Calculated properties

Hf6MnIr5 [Immm] | r2SCAN | mean Bader charge (Hf) 1.70 e | mean Bader charge (Mn) -0.57 e | mean Bader charge (Ir) -1.92 e
Mg-Pd-Ga compound MgPd5Ga [P4/mmm, #123] | r2SCAN | mean Bader charge (Mg) 1.61 e | mean Bader charge (Pd) -0.46 e | mean Bader charge (Ga) 0.66 e
Ni6PtSb [P-6m2] | r2SCAN | mean Bader charge (Ni) 0.06 e | mean Bader charge (Pt) -0.67 e | mean Bader charge (Sb) 0.32 e
Hf-Ir-In compound Hf2IrIn [P4/mmm, #123] | r2SCAN | mean Bader charge (Hf) 1.32 e | mean Bader charge (Ir) -1.81 e | mean Bader charge (In) -0.82 e
CsPbHgBr5 [C2/c] | r2SCAN+rVV10 | mean Bader charge (Cs) 0.86 e | mean Bader charge (Pb) 1.21 e | mean Bader charge (Hg) 0.72 e | mean Bader charge (Br) -0.56 e
RbZnIn2Br5 (rubidium zinc indium bromide) [I4/mcm, #140] | r2SCAN+rVV10 | mean Bader charge (Rb) 0.85 e | mean Bader charge (Zn) 1.01 e | mean Bader charge (In) 0.74 e | mean Bader charge (Br) -0.67 e
Sc-Ti-Al compound Sc4TiAl [Cmmm, #65] | r2SCAN | mean Bader charge (Sc) 0.73 e | mean Bader charge (Ti) -0.76 e | mean Bader charge (Al) -2.16 e
ScInGeBr6 [P312, #149] | r2SCAN+rVV10 | mean Bader charge (Sc) 1.91 e | mean Bader charge (In) 0.79 e | mean Bader charge (Ge) 1.03 e | mean Bader charge (Br) -0.62 e
BaSn(SO4)2 [P-3, #147] | r2SCAN | mean Bader charge (Ba) 1.72 e | mean Bader charge (Sn) 1.64 e | mean Bader charge (S) 4.05 e | mean Bader charge (O) -1.43 e
Cu2ZnSnSe4 [I-42m] | r2SCAN | mean Bader charge (Cu) 0.42 e | mean Bader charge (Zn) 0.81 e | mean Bader charge (Sn) 1.22 e | mean Bader charge (Se) -0.72 e
Li4SbS4 [Cmcm, #63] | r2SCAN | mean Bader charge (Li) 0.89 e | mean Bader charge (Sb) 1.41 e | mean Bader charge (S) -1.24 e
Ti3TaTe8 (titanium tantalum telluride) [R-3m, #166] | r2SCAN+rVV10 | mean Bader charge (Ti) 1.47 e | mean Bader charge (Ta) 1.39 e | mean Bader charge (Te) -0.72 e
C26H20N2O4S4 [P-1, #2] | r2SCAN+rVV10 | mean Bader charge (C) 0.20 e | mean Bader charge (H) 0.05 e | mean Bader charge (O) -1.21 e | mean Bader charge (N) -1.26 e | mean Bader charge (S) 0.29 e
KEu(CO3)2 [C2/c] | r2SCAN | mean Bader charge (K) 0.89 e | mean Bader charge (Eu) 2.20 e | mean Bader charge (C) 2.37 e | mean Bader charge (O) -1.30 e
AuOsBr6 (gold osmium bromide) [C2/m, #12] | r2SCAN+rVV10 | mean Bader charge (Au) 0.45 e | mean Bader charge (Os) 1.11 e | mean Bader charge (Br) -0.26 e
Ca-Mg-Pd-Ga compound CaMgPdGa2 [Imm2, #44] | r2SCAN | mean Bader charge (Ca) 1.41 e | mean Bader charge (Mg) 1.50 e | mean Bader charge (Pd) -1.52 e | mean Bader charge (Ga) -0.70 e